{"formula": "Sb2SnY4", "sg": "No. 122", "xc": "r2SCAN+rVV10", "volume [Å³/atom]": 27.9}
{"formula": "AlH2Na", "sg": "No. 6", "xc": "r²SCAN", "nearest neighbours (Al–H) [Å]": 1.65, "nearest neighbours (Na–H) [Å]": 2.21}
{"formula": "AuBNb", "sg": "No. 63", "xc": "r²SCAN", "interband ε2 (0.5 eV)": 56, "interband ε2 (0.75 eV)": 41, "interband ε2 (1 eV)": 37, "interband ε2 (1.25 eV)": 30, "interband ε2 (1.5 eV)": 25, "interband ε2 (2 eV)": 18}
{"formula": "K3O6Se2Tl", "sg": "No. 147", "xc": "HSE", "calculated band gap [eV]": 4.37}